Computed values

compound & space group & system & functional & remark & result \\
\hline
(100)-oriented AlNi2Y2 surface & Immm, No. 71 & 6.2 Å slab & PET-OMat-S (machine-learned potential) & - & surface energy 1.3 J m-2 \\
(110)-oriented CuAl surface & P4/mmm, No. 123 & 11.8 Å slab & DFT (LDA) & doubtful: it includes the strain energy of another functional's geometry & surface energy 1.4 J m-2 \\
HfTiSn2S8 & C2/m & neutral Hf-on-Sn antisite, 24-atom cell, from the pure elements & MACE-MPA-0 (machine-learned potential) & - & E_form -3.6 eV \\
(11-20)-oriented ordered Ga0.5Al0.5P surface & P3m1, No. 156 & 7.7 Å slab & optB88-vdW & - & ionization potential 5.7 eV \\
Zn2Li3SbO6 & C2/m, No. 12 & - & DFT-PBE & - & V/N 10 A^3/atom \\
In2SbBi & P4mm, No. 99 & 2D sheet, 1L nanosheet & PBE+D3(BJ) & - & electronic DOS in a window of about ±0.2 eV centered on the Fermi energy 0.236 states/eV per atom \\
NiRuGe2 & Pmn2_1, No. 31 & - & DFT-PBEsol & - & bulk elastic modulus 185 GPa \\
ordered Sn0.5Ge0.5S0.5Se0.5 & Pmc2_1, No. 26 & - & GLLB-SC & - & average electron effective mass 0.32 m_e \\
Mg2PbIBr5 & Pm, No. 6 & - & TPSS & doubtful: it includes the strain energy of another functional's geometry & enthalpy of formation -1.3 eV/atom \\
ZrSnS4 & P2/m & - & PET-MAD-S 1.6+D3(BJ) (machine-learned potential) & without LO-TO splitting & maximum zone-center phonon frequency (no LO-TO splitting) 346 cm⁻¹ \\
(110)-oriented FeCoNa2F6 surface & C2/m, No. 12 & 8.9 Å slab & DFT-PBE & - & magnetic moment 0.7 μ_B/atom \\
Li9BiSb2 & Immm & - & DFT-r2SCAN & - & enthalpy of formation -0.7 eV/atom \\
calcium chloride (CaCl2) & - & slab model of the (001) surface, ~10 Å thick, outermost Ca replaced by Mg & DFT-PBEsol & - & average distance from each atom to its closest neighbor 2.483 angstrom; thickness t measured between outermost atomic centres 8.144 angstrom; substituent–host nearest-neighbor distance in the film 2.356 angstrom \\
Li2ZrRh4Bi & R-3m & - & DFT-PBE & - & electronic DOS in a window of about ±0.4 eV centered on the Fermi energy 0.334 states/eV per atom \\
wurtzite aluminum phosphide & - & neutral interstitial H, 36-atom supercell, Al-rich conditions & DFT-PBEsol & doubtful & E_form 1.9 eV \\
(001)-oriented Ti2HfN3 surface & Immm, No. 71 & 4.6 Å slab & DFT-PBE & - & vacuum work function 3.4 eV \\
ordered In0.5Ga0.5S & R3m, No. 160 & 2D sheet, 2 layers thick & HSE06@PBE & doubtful & CBM depth below vacuum 4.5 eV \\
Al2AsBi & P3m1, No. 156 & neutral As interstitial, 36 atoms per supercell, pure elements as reference & MACE-MPA-0 (machine-learned potential) & - & E_form 1.2 eV \\
NiTiSi4 & R-3m, No. 166 & neutral Si-on-Ti antisite defect, 24 atoms per supercell, pure elements as reference & PET-OMAD-S (machine-learned potential) & - & E_form 3.2 eV \\
CdSn5S6 & Pm & neutral S-on-Sn antisite (site 3 of 5), 24-atom cell & rVV10 & - & calculated largest energy gap near the Fermi level 0.280 eV; calculated HOMO-LUMO gap 0.280 eV \\
ordered Hf0.5Zr0.5GeO4 & I-4, No. 82 & - & DFT (LDA) & - & calculated band gap 3.8 eV \\
Ti3WC4 & R-3m, No. 166 & neutral W-site vacancy, simulation box of 32 atoms & DFT-PBEsol & - & electronic DOS in a window of about ±0.4 eV centered on the Fermi energy 0.258 states/eV per atom \\
calcium zirconate (CaZrO3) & P3m1, No. 156 & Lu at the Zr position, 1 in every 6, with +2% equibiaxial strain parallel to (0001) in the ordered crystal's frame & DFT-PBE & doubtful: it includes the strain energy of another functional's geometry & substitution energy 2.2 eV \\
Y2Lu2N3F3 & Pm, No. 6 & - & PET-MAD-S 1.6 (machine-learned potential) & - & largest normal-mode wavenumber at the simulation cell's Brillouin-zone center 660.6 cm⁻¹ \\
ordered In0.5Ga0.5Te & Pm, No. 6 & 2D sheet, 2 layers thick & DFT-HSE06 & - & calculated band gap 1.4 eV \\
(11-20)-oriented CoMn surface & P-6m2, No. 187 & 6.1 Å slab & DFT-PBEsol & doubtful & average distance from each atom to its closest neighbor 2.323 angstrom; distance between the top and bottom atomic planes of the slab 4.665 angstrom; shortest interatomic distance d_min 2.292 angstrom \\
(11-20)-oriented ordered Ga0.2Al0.8P surface & R3m, No. 160 & 7.8 Å slab & DFT-HSE06 & - & calculated lowest direct band-gap energy E_dir 2.340 eV \\
tetragonal silver gallium sulfide & - & neutral Ga-site vacancy, simulation box of 32 atoms & DFT-PBE & - & mean outward displacement of first-shell atoms from the defect site -0.030 angstrom; maximum host-atom displacement Δr_max 0.233 angstrom \\
PdTa2S6 & C2/m, No. 12 & neutral Pd-on-S antisite defect (site 3 of 3), simulation box of 27 atoms & DFT-PBE & - & electronic DOS in a window of about ±0.4 eV centered on the Fermi energy 0.144 states/eV per atom \\
cesium hexafluoronickelate(IV) (Cs2NiF6) & Fm-3m, No. 225 & (110) facet, 12.5 Å slab & DFT-PBEsol & - & CBM depth below vacuum 6.0 eV \\
Al2Ni & P-3m1, No. 164 & - & DFT-r2SCAN & - & lattice constant a 2.770 angstrom; c-axis length 6.055 angstrom \\
HfSrSb6 & P4/mmm, No. 123 & - & DFT-PBEsol & - & enthalpy of formation -0.2 eV/atom \\